Calculated properties

With transition-state theory on ωB97M-V//r2SCAN+rVV10, we obtain for the ligand transfer F* + Al(CH3)3 → CH3* + AlF(CH3)2, which hands CH3 to a top La atom (originally bonded to 9 F) on LaF3(0001) (1.33 nm² cell) (remark: r2SCAN+rVV10 missed its lab check on barriers; a higher saddle may lie on the way; a lower path may exist; the products lie above the transition state) a lg(r/s⁻¹) per free surface site at 350 °C, starting from the gas at a pressure of 1 Torr of -2.4, a log10 of the rate constant (s⁻¹) from the adsorbed state at 150 °C of -7.4, a log10 of the rate constant (s⁻¹) from the adsorbed state at 250 °C of -3.7 and a log10 of the rate constant (s⁻¹) from the adsorbed state at 350 °C of -1.1.

Calculations on the etch step (*N)2(*NH)Si(OH) + HF(g) → (*N)(*NH)SiF(OH) + *NH (HF breaking the Si-N back bond (to *N)) on β-Si3N4(0001) slab capped with 6.0 OH/nm² and 6.0 NH/nm² (in-plane cell area of 1.50 nm²) with transition-state theory on HSE06-D3(BJ)//r2SCAN+rVV10 with a CCSD(T) cluster correction (remark: r2SCAN+rVV10 missed its lab check on barriers; the surface is metastable, as it has a lower form) yield a log10 of the rate of passage through the TS in s⁻¹ per free site from the gas-phase reactant at 1 Torr and 25 °C of -14.4, a log10 of the rate of passage through the TS in s⁻¹ per free site from the gas-phase reactant at 1 Torr and 250 °C of -7.3, a log10 of the rate of passage through the TS in s⁻¹ per free site from the gas-phase reactant at 1 Torr and 600 °C of -3.5, a log10 of the rate constant in s⁻¹ for reaction from the adsorbed state at 25 °C of -10.8, a log10 of the rate constant in s⁻¹ for reaction from the adsorbed state at 250 °C of -1.0 and a log10 of the rate constant in s⁻¹ for reaction from the adsorbed state at 600 °C of 4.1.

With transition-state theory on rev-vdW-DF2//r2SCAN+rVV10, we obtain for the etch step (*O)4Si + HF(g) → (*O)3SiF + *OH (HF breaking the Si-O back bond) on bare α-quartz SiO2(0001), closed by siloxane bridges (1.44 nm² cell) (remark: r2SCAN+rVV10 missed its lab check on barriers; a higher saddle may lie on the way) a lg(r/s⁻¹) per free surface site at 25 °C, starting from the gas at a pressure of 1 Torr of -25.2, a lg(r/s⁻¹) per free surface site at 250 °C, starting from the gas at a pressure of 1 Torr of -13.5, a lg(r/s⁻¹) per free surface site at 600 °C, starting from the gas at a pressure of 1 Torr of -7.2, a log10 of the rate constant (s⁻¹) from the adsorbed state at 25 °C of -19.2 and a log10 of the rate constant (s⁻¹) from the adsorbed state at 250 °C of -6.3.

With transition-state theory on r2SCAN+rVV10, we obtain for the reaction (O)2GaEt* + H2O → (O)2Ga(OH)* + C2H6 (co-reactant's ligand exchange; following O-H* + GaEt3 → O-GaEt2* + C2H6 and then O-H* + O-GaEt2* → (O)2GaEt* + C2H6; the grafted Ga is bonded to two O and two OH of the surface) on hydroxylated β-Ga2O3(010) surface (5.8 terminal OH nm⁻², 5.8 bridging OH nm⁻²) (surface supercell of 1.37 nm²) (remark: this method missed its lab check on barriers; a higher saddle may lie on the way; the barrier may be largely the molecule's release from another site) a log rate (base 10, s⁻¹ per free site) with the gas at 1 Torr as the initial state, at 300 °C of 0.2, a log rate (base 10, s⁻¹ per free site) with the gas at 1 Torr as the initial state, at 400 °C of 0.4, a log10 of the rate constant in s⁻¹ from the adsorbed state at 100 °C of -4.3, a log10 of the rate constant in s⁻¹ from the adsorbed state at 200 °C of -0.7, a log10 of the rate constant in s⁻¹ from the adsorbed state at 300 °C of 1.6 and a log10 of the rate constant in s⁻¹ from the adsorbed state at 400 °C of 3.3.

With transition-state theory on HSE06-D3(BJ)//r2SCAN+rVV10 with a CCSD(T) cluster correction, we obtain for the etch step (*Si)GeI3 + HCl(g) → *SiH + GeI3Cl(g) (HCl breaking the last Ge-Si back bond) on Si(111) with every top Si atom bearing a single H (cell area 1.15 nm²) (remark: r2SCAN+rVV10 missed its lab check on barriers; a lower path may exist) a lg(r/s⁻¹) per free surface site at 25 °C, starting from the gas at a pressure of 1 Torr of -41.0, a lg(r/s⁻¹) per free surface site at 250 °C, starting from the gas at a pressure of 1 Torr of -22.1, a lg(r/s⁻¹) per free surface site at 600 °C, starting from the gas at a pressure of 1 Torr of -11.9, a log10 of the rate constant (s⁻¹) from the adsorbed state at 25 °C of -35.3 and a log10 of the rate constant (s⁻¹) from the adsorbed state at 250 °C of -15.1.

Calculations on the etch step (*GeF)(*Si)2SiF + HF(g) → (*GeF)(*Si)SiF2 + *SiH (HF breaking the Si-Si back bond) on (2×1) Si0.5Ge0.5(100) with one fluorine atom chemisorbed on each atom of the surface dimers (initial coordination shell of Si: F at 1.60 Å, two Si at 2.35 and 2.36 Å, Ge at 2.47 Å, rupture of the 2.36 Å bond, supercell area 1.22 nm²) with transition-state theory on r2SCAN+rVV10 (remark: this method missed its lab check on barriers; one random arrangement of the alloy) yield a log10 of the rate of passage through the TS in s⁻¹ per free site from the gas-phase reactant at 1 Torr and 25 °C of -13.9, a log10 of the rate of passage through the TS in s⁻¹ per free site from the gas-phase reactant at 1 Torr and 250 °C of -6.6, a log10 of the rate of passage through the TS in s⁻¹ per free site from the gas-phase reactant at 1 Torr and 600 °C of -2.7, a log10 of the rate constant in s⁻¹ for reaction from the adsorbed state at 25 °C of -13.3, a log10 of the rate constant in s⁻¹ for reaction from the adsorbed state at 250 °C of -2.1 and a log10 of the rate constant in s⁻¹ for reaction from the adsorbed state at 600 °C of 3.9.

With transition-state theory on HSE06-D3(BJ)//r2SCAN+rVV10 with a ωB97M-V cluster correction, we obtain for the reaction Si2H6(g) → SiH3* + SiH3* (dissociative adsorption) at the two atoms of one dimer (bare Si and bare Si) on Si0.75Ge0.25(001) 2×1 surface with spectator H adatoms away from the reaction site (surface supercell of 2.41 nm²) (remark: r2SCAN+rVV10 missed its lab check on barriers; one random arrangement of the alloy) a log rate (base 10, s⁻¹ per free site) with the gas at 1 Torr as the initial state, at 400 °C of 2.0, a log rate (base 10, s⁻¹ per free site) with the gas at 1 Torr as the initial state, at 600 °C of 2.0, a log rate (base 10, s⁻¹ per free site) with the gas at 1 Torr as the initial state, at 800 °C of 2.0, a log rate (base 10, s⁻¹ per free site) with the gas at 1 Torr as the initial state, at 1000 °C of 2.0, a log10 of the rate constant in s⁻¹ from the adsorbed state at 400 °C of 9.0 and a log10 of the rate constant in s⁻¹ from the adsorbed state at 600 °C of 9.8.

Calculations on the reaction O-H* + MoO2Cl2 → O-MoO2Cl* + HCl (first ligand exchange) on hydroxylated rutile-phase SnO2(110) bearing 4.7 terminal and 4.7 bridging OH groups per nm² (surface supercell of 1.29 nm²) with transition-state theory on HSE06-D3(BJ)//r2SCAN+rVV10 (remark: r2SCAN+rVV10 missed its lab check on barriers; sensitive to the slab's thickness) yield a log rate (base 10, s⁻¹ per free site) with the gas at 1 Torr as the initial state, at 300 °C of 4.2, a log rate (base 10, s⁻¹ per free site) with the gas at 1 Torr as the initial state, at 400 °C of 3.7, a log10 of the rate constant in s⁻¹ from the adsorbed state at 100 °C of 4.6, a log10 of the rate constant in s⁻¹ from the adsorbed state at 200 °C of 6.5, a log10 of the rate constant in s⁻¹ from the adsorbed state at 300 °C of 7.7 and a log10 of the rate constant in s⁻¹ from the adsorbed state at 400 °C of 8.6.

Calculations on the etch step (*Ge)3GeH + HBr(g) → (*Ge)3GeBr + H2(g) (HBr replacing H) on H-covered Ge(111) with one adatom bound to each topmost Ge (in-plane cell area of 1.25 nm²) with transition-state theory on HSE06-D3(BJ)//r2SCAN+rVV10 with a ωB97M-V cluster correction (remark: r2SCAN+rVV10 missed its lab check on barriers) yield a log10 of the rate of passage through the TS in s⁻¹ per free site from the gas-phase reactant at 1 Torr and 25 °C of -14.2, a log10 of the rate of passage through the TS in s⁻¹ per free site from the gas-phase reactant at 1 Torr and 250 °C of -6.5, a log10 of the rate of passage through the TS in s⁻¹ per free site from the gas-phase reactant at 1 Torr and 600 °C of -2.3 and a log10 of the rate constant in s⁻¹ for reaction from the adsorbed state at 25 °C of -6.7.

Calculations on the ligand transfer O* + CF4 → O-CF3* + F*, which hands F to a top Zn atom (originally bonded to 3 O) on clean w-ZnO(10-10) (cell area 1.34 nm²) with transition-state theory on r2SCAN+rVV10 (remark: not checked against measurements) yield a lg(r/s⁻¹) per free surface site at 150 °C, starting from the gas at a pressure of 1 Torr of -19.7, a lg(r/s⁻¹) per free surface site at 250 °C, starting from the gas at a pressure of 1 Torr of -15.5, a lg(r/s⁻¹) per free surface site at 350 °C, starting from the gas at a pressure of 1 Torr of -12.6, a log10 of the rate constant (s⁻¹) from the adsorbed state at 150 °C of -13.3, a log10 of the rate constant (s⁻¹) from the adsorbed state at 250 °C of -8.5 and a log10 of the rate constant (s⁻¹) from the adsorbed state at 350 °C of -5.2.

With transition-state theory on ωB97M-V//r2SCAN+rVV10, we obtain for the etch step *HfBr + HBr(g) → *HfBr-Br + H (on 1 O) (HBr splitting its H-Br bond; once the site has reacted with 1 HBr) on amorphous HfO2 at zero adsorbate coverage (cell area 1.19 nm²) (remark: not checked against measurements; a barrierless path may exist; a lower path may exist; one patch of a glass that a learned potential made) a lg(r/s⁻¹) per free surface site at 250 °C, starting from the gas at a pressure of 1 Torr of -0.6, a lg(r/s⁻¹) per free surface site at 600 °C, starting from the gas at a pressure of 1 Torr of 0.3, a log10 of the rate constant (s⁻¹) from the adsorbed state at 25 °C of -2.9, a log10 of the rate constant (s⁻¹) from the adsorbed state at 250 °C of 3.3 and a log10 of the rate constant (s⁻¹) from the adsorbed state at 600 °C of 6.6.

Calculations on the reaction AsH3(g) → AsH2* + H* (dissociative adsorption) at the two atoms of one dimer (bare Si and bare Si) on clean 2×1-reconstructed Si(001) surface with one Sb atom at the nearest like surface site to which the reaction site is not bonded (surface supercell of 2.36 nm²) with transition-state theory on RPBE//r2SCAN+rVV10 (remark: r2SCAN+rVV10 missed its lab check on barriers) yield a log rate (base 10, s⁻¹ per free site) with the gas at 1 Torr as the initial state, at 400 °C of 1.0, a log rate (base 10, s⁻¹ per free site) with the gas at 1 Torr as the initial state, at 600 °C of 1.3, a log rate (base 10, s⁻¹ per free site) with the gas at 1 Torr as the initial state, at 800 °C of 1.6, a log rate (base 10, s⁻¹ per free site) with the gas at 1 Torr as the initial state, at 1000 °C of 1.8, a log10 of the rate constant in s⁻¹ from the adsorbed state at 400 °C of 9.4 and a log10 of the rate constant in s⁻¹ from the adsorbed state at 600 °C of 10.2.

With transition-state theory on HSE06-D3(BJ)//r2SCAN+rVV10, we obtain for the reaction SiH4(g) → SiH3* + H* (dissociative adsorption; SiH3 goes to the N atom and H to the Al atom) at two bonded surface atoms (bare Al and bare N) on clean AlN(10-10) (1.23 nm² cell) (remark: r2SCAN+rVV10 missed its lab check on barriers) a log rate (base 10, s⁻¹ per free site) with the gas at 1 Torr as the initial state, at 1350 °C of 4.6 and a log rate (base 10, s⁻¹ per free site) with the gas at 1 Torr as the initial state, at 1600 °C of 4.4.

Calculations on the reaction CH3Cl(g) → CH3* + Cl* (dissociative adsorption; CH3 goes to the C atom and Cl to the Si atom) at an atom of a step's edge and a top atom bonded to it (bare Si and bare C) on bilayer-stepped 4H-SiC(000-1), otherwise H-saturated (surface supercell of 2.62 nm²) with transition-state theory on rev-vdW-DF2//r2SCAN+rVV10 (remark: r2SCAN+rVV10 missed its lab check on barriers) yield a log rate (base 10, s⁻¹ per free site) with the gas at 1 Torr as the initial state, at 1100 °C of 2.6, a log rate (base 10, s⁻¹ per free site) with the gas at 1 Torr as the initial state, at 1350 °C of 2.9, a log rate (base 10, s⁻¹ per free site) with the gas at 1 Torr as the initial state, at 1600 °C of 3.1, a log10 of the rate constant in s⁻¹ from the adsorbed state at 1100 °C of 11.1, a log10 of the rate constant in s⁻¹ from the adsorbed state at 1350 °C of 11.6 and a log10 of the rate constant in s⁻¹ from the adsorbed state at 1600 °C of 11.9.

With transition-state theory on HSE06-D3(BJ)//r2SCAN+rVV10, we obtain for the reaction O-Ga(NMe2)2* + H2O → O-Ga(NMe2)(OH)* + HNMe2 (co-reactant's ligand exchange; following O-H* + Ga(NMe2)3 → O-Ga(NMe2)2* + HNMe2; the grafted Ga is bonded to one O and one OH of the surface) on amorphous InGaZnO4 with 6.9 OH/nm² (surface supercell of 1.16 nm²) (remark: r2SCAN+rVV10 missed its lab check on barriers; a higher saddle may lie on the way; a lower path may exist; one patch of a glass that a learned potential made) a log rate (base 10, s⁻¹ per free site) with the gas at 1 Torr as the initial state, at 100 °C of 0.8, a log rate (base 10, s⁻¹ per free site) with the gas at 1 Torr as the initial state, at 200 °C of 1.2, a log rate (base 10, s⁻¹ per free site) with the gas at 1 Torr as the initial state, at 300 °C of 1.4, a log rate (base 10, s⁻¹ per free site) with the gas at 1 Torr as the initial state, at 400 °C of 1.6, a log10 of the rate constant in s⁻¹ from the adsorbed state at 100 °C of 3.7 and a log10 of the rate constant in s⁻¹ from the adsorbed state at 200 °C of 5.6.

With transition-state theory on HSE06-D3(BJ)//r2SCAN+rVV10, we obtain for the reaction O-Hf(NMe2)3* + H2O → O-Hf(NMe2)2(OH)* + HNMe2 (co-reactant's ligand exchange; following O-H* + Hf(NMe2)4 → O-Hf(NMe2)3* + HNMe2; the grafted Hf is bonded to two O of the surface) on hydroxylated ZrO2 (monoclinic) (-111), 4.5 bridging OH/nm^2 (surface supercell of 1.33 nm²) (remark: r2SCAN+rVV10 missed its lab check on barriers; the barrier may be largely the molecule's release from another site) a log rate (base 10, s⁻¹ per free site) with the gas at 1 Torr as the initial state, at 300 °C of 0.6, a log rate (base 10, s⁻¹ per free site) with the gas at 1 Torr as the initial state, at 400 °C of 0.8, a log10 of the rate constant in s⁻¹ from the adsorbed state at 100 °C of -3.9, a log10 of the rate constant in s⁻¹ from the adsorbed state at 200 °C of -0.4, a log10 of the rate constant in s⁻¹ from the adsorbed state at 300 °C of 1.9 and a log10 of the rate constant in s⁻¹ from the adsorbed state at 400 °C of 3.5.

Calculations on the etch step CH3Cl(g) → CH3 (on 2 Cu) + Cl (on 2 Cu) (CH3Cl breaking its C-Cl bond) on bare Cu(110) (1.08 nm² cell) with transition-state theory on r2SCAN+rVV10 (remark: not checked against measurements; a structure isn't fully relaxed) yield a lg(r/s⁻¹) per free surface site at 25 °C, starting from the gas at a pressure of 1 Torr of 2.0, a lg(r/s⁻¹) per free surface site at 250 °C, starting from the gas at a pressure of 1 Torr of 2.3, a lg(r/s⁻¹) per free surface site at 600 °C, starting from the gas at a pressure of 1 Torr of 2.7, a log10 of the rate constant (s⁻¹) from the adsorbed state at 25 °C of 2.6, a log10 of the rate constant (s⁻¹) from the adsorbed state at 250 °C of 6.9 and a log10 of the rate constant (s⁻¹) from the adsorbed state at 600 °C of 9.2.